First-principles data

hybrid DFT (HSE06) gives a vacant arsenic site near the boundary between the Al$_{2}$O$_{3}$ overlayer and indium-terminated InAs(001) (8.2 Å into the InAs from interface 2, the lower cation-terminated (001) face of InAs against Al2O3, at a site bonded to 4 In) (remark: one site in one model; one charge is only metastable; this method missed its lab check) a +1/0 CTL relative to the InAs VBM of 0.74 eV, an E$_{C}$ − E$_{t}$ (+1/0, InAs) of -0.49 eV, a thermodynamic transition level ε(+1/0) relative to the valence band maximum of amorphous Al$_{2}$O$_{3}$ of 2.54 eV, an energy from the +1/0 transition level up to the amorphous Al$_{2}$O$_{3}$ CBM of 2.90 eV, a +1/-1 CTL relative to the InAs VBM of 0.63 eV and an E$_{C}$ − E$_{t}$ (+1/-1, InAs) of -0.39 eV.